DFT results

Crystal	Case	Theory	Remark	¹⁷⁷Hf isotropic hyperfine parameter a_iso [MHz]	¹⁷⁷Hf anisotropic hyperfine parameter b (A∥ = a + 2b) [MHz]
monoclinic HfO2	defect pair of O-site F and Hf-site Lu, charge +1, spin 1/2, on the O site with 3 Hf at a mean 2.08 Å, about C1 symmetry, nucleus: Hf with 7 O at 2.04 to 2.26 Å, 3.51 Å from the atom with the most spin	r²SCAN on HSE06 geometries	the isotropic part lacks core polarization	-5.29	0.06